DFT results

Formula; Case; Theory; Remark; Result
amorphous SiO2 (4.1 F nm⁻²); ligand transfer F* + NbCl5 → Cl* + NbFCl4, which hands Cl to a top Si atom (originally bonded to 3 O and 1 F), 1.45 nm² cell; r2SCAN+rVV10; "one patch of a glass that a learned potential made; the surface is metastable, as it has a lower form"; "ZPVE correction to the activation barrier from the adsorbed state -0.01 eV; zero-point correction to the apparent activation barrier, measured from the separated reactants 0.00 eV; ZPE correction to the adsorption energy before reaction 0.01 eV; ZPE correction to the reaction energy (separated reactants → separated products) -0.02 eV"
(-111) surface of monoclinic HfO2, hydroxylated with 2.3 terminal and 2.3 bridging OH per nm²; reaction OH* + EtOH → OEt* + H2O (surface group's replacement), 1.31 nm² cell; r2SCAN+rVV10; the saddle covers only part of the step; "ZPE(TS) − ZPE(adsorbed reactants) -0.01 eV; zero-point energy of the transition state relative to that of the isolated reactants 0.05 eV"
bare Al(111) facet; reaction TaCl5 → TaCl4* + Cl* (dissociative adsorption), 1.10 nm² cell; r2SCAN+rVV10; -; "difference in zero-point energy between the transition state and the adsorbed state -0.01 eV; ΔZPE of the transition state relative to the separated reactants -0.01 eV; ZPE correction to the adsorption energy of the unreacted adsorbed state 0.00 eV; ΔZPE of reaction (separated reactants → product) -0.01 eV"
fluorinated bixbyite In2O3(111), with 3.4 F per nm²; ligand transfer F* + HCl → Cl* + HF, which hands Cl to a top In atom (originally bonded to 3 O and 3 F), 1.78 nm² cell; r2SCAN+rVV10; the reagent may bind far more strongly at the surface's O; "ZPVE correction to the activation barrier from the adsorbed state -0.01 eV; ZPE correction to the adsorption energy before reaction 0.04 eV"
amorphous Si3N4 surface with 4.3 F/nm² and 4.3 NH/nm²; "etch step (*N)2SiF2 + ClF3(g) → (*N)SiF3 + *N(ClF2) (ClF3 breaking the Si-N back bond; once the site has reacted with 1 HF), at the Si that starts bonded to F at 1.58, F at 1.58, N at 1.72 and N at 1.74 Å, whose 1.72 Å bond breaks, 1.16 nm² cell"; r2SCAN+rVV10; "one patch of a glass that a learned potential made; one site of one small amorphous model; the surface is metastable, as it has a lower form"; "change in zero-point energy from the adsorbed reactant to the transition state -0.07 eV; ZPE(TS) − ZPE(separated reactants) -0.05 eV; zero-point energy correction to the adsorption energy prior to reaction 0.01 eV"
otherwise clean Si0.5Ge0.5(001)-2×1, strained to the lattice of Si (−2.0%); "reaction In(CH3)2* → InCH3* + CH3* (decomposition of an adsorbed fragment; the group's CH3 moves to a surface Si atom that is three or more bonds from its site, and its In atom bonds to a surface Si atom that is two bonds from its site) at the two atoms of one dimer (Si-In(CH3)2 and Si-CH3), 2.36 nm² cell"; r2SCAN+rVV10; one random arrangement of the alloy; ΔE_ZPE for the forward barrier, measured from the beginning of the path -0.02 eV
H-covered InN(0001) surface; "reaction SiH2Cl2(g) + H* → SiH2Cl* + HCl(g) (exchange with a surface group; the molecule's Cl atom bonds to the surface group's H atom, and the rest of the molecule stays on the surface) at a surface In atom, H on three top atoms in four, 1.30 nm² cell"; r2SCAN+rVV10; other bonds change too; "ΔE_ZPE of the barrier from an intermediate -0.10 eV; ΔZPE of the transition state relative to the separated reactants -0.06 eV; ZPE correction to the reaction energy, separated reactants → separated products -0.03 eV"
bare (10-10) surface of wurtzite ZnO; reaction ZrCp(NMe2)3 → Zr(C5H5)(NMe2)2* + NMe2* (dissociative adsorption), 1.34 nm² cell; r2SCAN+rVV10; "crowded by its periodic images; the saddle covers only a later part of the step"; "difference in zero-point energy between the transition state and the adsorbed state -0.05 eV; ΔZPE of the transition state relative to the separated reactants 0.00 eV"
hydroxylated α-Al2O3(0001), with 15.3 bridging OH per nm²; "reaction O-H* + (O)2SiCl2* → (O)3SiCl* + HCl (later ligand exchange; following O-H* + SiCl4 → O-SiCl3* + HCl and then O-H* + O-SiCl3* → (O)2SiCl2* + HCl; the grafted Si is bonded to two O of the surface), 1.37 nm² cell"; r2SCAN+rVV10; -; "ZPE correction to E_a -0.03 eV; ΔZPE (reactants → separated products) -0.16 eV"
a-Si2N2O (1.7 NH2 nm⁻², 3.4 OH nm⁻², 3.4 NH nm⁻²); "etch step (*NH)(*O)SiF2 + HF(g) → (*NH)SiF3 + *OH (HF breaking the Si-O back bond, with a neighbouring group of the surface as the proton's relay; once the site has reacted with 1 HF), at the Si that starts bonded to F at 1.58, F at 1.60, O at 1.62 and N at 1.68 Å, whose 1.62 Å bond breaks, 1.18 nm² cell"; r2SCAN+rVV10; "one patch of a glass that a learned potential made; one site of one small amorphous model; the surface is metastable, as it has a lower form"; "change in zero-point energy from the adsorbed reactant to the transition state 0.02 eV; ZPE(TS) − ZPE(separated reactants) 0.08 eV; zero-point energy correction to the adsorption energy prior to reaction 0.06 eV"
H/Ge(110) surface, H-covered everywhere but the reaction site; reaction SiH2Br2(g) → SiH2Br* + Br* (dissociative adsorption) at two bonded surface atoms (bare Ge and bare Ge), 1.36 nm² cell; r2SCAN+rVV10; -; "difference in zero-point energy between the transition state and the adsorbed state -0.01 eV; ΔZPE of the transition state relative to the separated reactants 0.00 eV; ZPE correction to the adsorption energy of the unreacted adsorbed state 0.01 eV; ΔZPE of reaction (separated reactants → product) 0.02 eV"
otherwise clean GaAs(111)B-2×2; "reaction C2H5* → H* + C2H4(g) (β-hydride elimination; the group's β H atom goes to a surface As atom that is bonded to its site) at two atoms of one trimer (As-C2H5 and bare As), 1.66 nm² cell"; r2SCAN+rVV10; "other bonds change too; the saddle covers only part of the step; the surface rearranged as it relaxed"; ΔE_ZPE for the forward barrier, measured from the beginning of the path -0.23 eV
Si(111)-(2×2) adatom and rest-atom structure, clean; etch step CHF3(g) → CF2 (on 2 Si) + F (on 1 Si) + H (on 1 Si), with the surface's Si-Si parted (CHF3 breaking its C-F bond), 1.54 nm² cell; r2SCAN+rVV10; -; "ZPVE correction to the activation barrier from the adsorbed state -0.06 eV; zero-point correction to the apparent activation barrier, measured from the separated reactants -0.05 eV; ZPE correction to the adsorption energy before reaction 0.01 eV; ΔZPE of reaction (separated reactants → product) -0.12 eV"
H-covered AlN(000-1); reaction InCH3(g) + H* → InH(CH3)* (insertion in a surface bond) at a surface N atom, H on three top atoms in four, 1.00 nm² cell; r2SCAN+rVV10; -; "ZPE(TS) − ZPE(adsorbed reactants) -0.16 eV; zero-point energy of the transition state relative to that of the isolated reactants -0.11 eV; ZPE correction to the pre-reaction adsorption energy 0.05 eV; ΔZPE of reaction from the separated reactants to the product -0.05 eV"
bare W(110) facet; reaction Cu(acac)2 → Cu(acac)* + acac* (dissociative adsorption), 1.13 nm² cell; r2SCAN+rVV10; "crowded by its periodic images; the saddle covers only a later part of the step"; "difference in zero-point energy between the transition state and the adsorbed state -0.01 eV; ΔZPE of the transition state relative to the separated reactants -0.13 eV"
bare InAs(110); "etch step (*As)2(*AsH)InF → the surface without it + InF(g) (InF leaving; once the site has reacted with 1 HF), 1.57 nm² cell"; r2SCAN+rVV10; "it's only for a move to another site; the saddle may be that of another motion"; ZPE correction to E_a -0.05 eV
hydroxylated m-ZrO2(-111) slab carrying 4.5 bridging OH groups per square nanometre; "reaction O-Zr(NMe2)3* → O-ZrH(NMe2)2* + MeN=CH2 (β-hydride elimination; following O-H* + Zr(NMe2)4 → O-Zr(NMe2)3* + HNMe2; the grafted Zr is bonded to two O of the surface), 1.33 nm² cell"; r2SCAN+rVV10; -; "ZPE correction to E_a -0.12 eV; ΔZPE (reactants → separated products) -0.21 eV"
clean Ge(001)-(2×1) apart from the reaction site; reaction Cl* + H* → HCl(g) (recombinative desorption) at facing atoms of two dimer rows (Ge-Cl and Sn-H), 2.56 nm² cell; r2SCAN+rVV10; -; "ΔE_ZPE of activation -0.09 eV; zero-point vibrational contribution to the energy of reaction to the separated products -0.03 eV"